Computed values

We ran MACE-MPA-0 (machine-learned potential) on the Al$_\text{B}$ defect in SrB$_2$PtO$_6$ in R$\bar{3}$ (substitution level 1/8) and found that its substitution energy is -0.76 eV.
When the Li$_\text{Mg}$ defect (8-fold site) in Mg$_5$Au$_3$ in P6$_3$/mcm (substitution level 1/20) is calculated with LDA (remark: doubtful: it includes the strain energy of another functional's geometry), the substitution energy is -0.07 eV.
We ran r2SCAN on the Ge$_\text{Si}$ defect (next to 3 Hf and 6 Pt) in Hf$_3$Pt$_4$Si$_4$ in C2/m (substitution level 1/12) and found that its substitution energy is 0.80 eV.
We ran PBEsol on Hf substituting for Zr (13-fold site) in Zr4MoIn3 in P4/mmm (1 in 16) and found that its substitution energy is 0.02 eV.